| Compound | Symmetry | System | Theory | Bader charge of Al (one atom 0.9 Å from the defect's centre) [e] | Bader charge of O (one atom 1.2 Å from the defect's centre) [e] | Bader charge of O (one atom 1.8 Å from the defect's centre) [e] | Bader charge of O (one atom 2.0 Å from the defect's centre) [e] | Bader charge of O (one atom 2.2 Å from the defect's centre) [e] | Bader charge of O (one atom 2.4 Å from the defect's centre) [e] |
|---|---|---|---|---|---|---|---|---|---|
| alpha-aluminum oxide | #167 | Ga_{Al}-V_{Al} pair, q = -3 | r²SCAN | 2.52 | -1.60 | -1.68 | -1.68 | -1.68 | -1.68 |